formula & space group & system & method & remark & result & expt. \\
\hline
tetragonal Ag2CaF8 & I422 & - & HSE06 & - & calculated min. direct gap 3.53 eV & - \\
CrB-type ScSi & Cmcm & - & r²SCAN & - & density 3.35 g/cm³; cohesive energy 5.22 eV per atom; total density of states (TDOS) at E_F 0.486 per eV per atom & density 3.36 g/cm³ (CrB type) \\
orthorhombic Co2CaLi2N2 & Cmmm & - & r²SCAN & - & density 3.78 g/cm³; energy relative to the most stable decomposition products -11 meV per atom; cohesive energy 3.98 eV per atom & - \\
CsKTa2Si4O14 & Amm2 & - & r²SCAN & - & density 4.50 g/cm³; energy relative to the most stable decomposition products 21 meV per atom; cohesive energy 6.42 eV per atom & - \\
triclinic P3H5F10 & P1 & - & HSE06 & - & calculated VBM–CBM gap 8.66 eV & - \\
hexagonal Sn3PdIr2Y3 & P-62m & - & r²SCAN & - & bulk modulus B_0 118 GPa & - \\
trigonal CuLuTe2 & P3m1 & compare: mixture & PBE against the same mixture & - & PBE energy relative to the mixture of competing phases 36 meV per atom & - \\
cubic Au2MgSm & Fm-3m & - & PBE & 4f moments left out & magnetic moment per atom 0.00 μB/atom & - \\
rhombohedral ReMnF6 & R3 & - & r2SCAN+U & - & volume 15.1 A^3/atom & - \\
TaBi & P-3m1 & - & PBE & - & density 11.09 g/cm³; energy relative to the most stable decomposition products 164 meV per atom; cohesive energy 5.17 eV per atom; total density of states (TDOS) at E_F 0.61 per eV per atom & - \\
hexagonal SnCuPd & P63/mmc & - & r²SCAN & - & density 9.81 g/cm³; cohesive energy 3.93 eV per atom; total density of states (TDOS) at E_F 0.229 per eV per atom & - \\
tetragonal Pt2WTa4Ge & I4/mcm & - & r²SCAN & - & bulk modulus B_0 249 GPa & - \\